{"formula": "a-HfO2 (6.7 OH/nm²)", "case": "reaction O-H* + Y(MeCp)3 → O-Y(MeCp)2* + MeCpH (Y(MeCp)3 = tris(methylcyclopentadienyl)yttrium), 1.19 nm² supercell", "xc": "rev-vdW-DF2//r2SCAN+rVV10", "remark": "not checked against measurements; one patch of a glass that a learned potential made; the gaseous product is hardly bound there", "adsorbed-product state energy with respect to the isolated reactants [eV]": -1.16}